Task: estimate the PW91 result for ordered Cd$_{0.5}$Zn$_{0.5}$Se (R3m) (+3% biaxial strain parallel to (0001)).
Answer: volume 27.8 Å³/atom